Calculated properties

DFT (r2SCAN) gives YMgGa2 (P4/mmm) an interband ε_2 at 0.5 eV of 25, an interband ε_2 at 0.75 eV of 22, an interband ε_2 at 1 eV of 19, an interband ε_2 at 1.25 eV of 20, an interband ε_2 at 1.5 eV of 33 and an interband ε_2 at 2 eV of 35.
DFT (r2SCAN) gives LaYRh (P2_1/c) an interband ε_2 at 3 eV of 12 and an interband ε_2 at 5 eV of 6.0.
DFT (r2SCAN) predicts that La4AuIn12 (Im-3m) has an interband ε_2 at 0.5 eV of 95, an interband ε_2 at 0.75 eV of 67, an interband ε_2 at 1 eV of 58, an interband ε_2 at 1.25 eV of 46, an interband ε_2 at 1.5 eV of 40 and an interband ε_2 at 2 eV of 20.
DFT (r2SCAN) predicts that RhPt2Au (P4/mmm) has an interband ε_2 at 3 eV of 12 and an interband ε_2 at 5 eV of 4.7.